[DD-RSH-CAM] MgAl2O4 spinel (space group Fd-3m), interstitial Mo (remark: this charge state isn't settled): d_min(Mo–O), q = -1 = 1.97 Å, d_min(Mo–O), q = -2 = 2.04 Å, d_min(Mo–O), q = -3 = 2.14 Å
[DD-RSH-CAM] hexagonal La₂O₃ (space group P-3m1), Mo incorporated on the La sublattice: d_min(Mo–O), q = -3 = 2.09 Å, distance of the Mo atom from the lattice site, charge -3 = 1.09 Å
[HSE06] Cu₂O (space group Pn-3m), Mo interstitial (remark: this charge state isn't settled): d_min(Mo–O), q = 0 = 1.82 Å
[r2SCAN] wurtzite BeO (space group P6₃mc), Mo interstitial: d_min(Mo–O), q = +3 = 1.98 Å, d_min(Mo–O), q = +2 = 2.03 Å, d_min(Mo–O), q = +1 = 2.06 Å, d_min(Mo–Be), q = 0 = 2.07 Å, d_min(Mo–Be), q = -4 = 2.01 Å
[HSE06] rutile GeO₂ (space group P4₂/mnm), Mo incorporated on the Ge sublattice: d_min(Mo–O), q = +2 = 1.87 Å, distance of the Mo atom from the lattice site, charge +2 = 0.00 Å, d_min(Mo–O), q = +1 = 1.92 Å, distance of the Mo atom from the lattice site, charge +1 = 0.00 Å, d_min(Mo–O), q = 0 = 1.96 Å, distance of the Mo atom from the lattice site, charge 0 = 0.00 Å
[DD-RSH-CAM] rutile SnO2 (space group P42/mnm), interstitial Mo (remark: the guest may have taken a host atom's site; this charge state isn't settled): d_min(Mo–O), q = +6 = 1.73 Å, d_min(Mo–O), q = +5 = 1.82 Å, d_min(Mo–O), q = +4 = 1.87 Å
[HSE06] cubic Sc₂O₃ (space group Ia-3), Mo incorporated on the Sc sublattice, Wyckoff 8a site, 6-fold coordinated by O, mean neighbour distance 2.12 Å: d_min(Mo–O), q = 0 = 2.13 Å, distance of the Mo atom from the lattice site, charge 0 = 0.00 Å, d_min(Mo–O), q = -1 = 2.15 Å, distance of the Mo atom from the lattice site, charge -1 = 0.15 Å
[r2SCAN] rhombohedral YOF, Mo interstitial (remark: this charge state isn't settled): d_min(Mo–O), q = 0 = 2.27 Å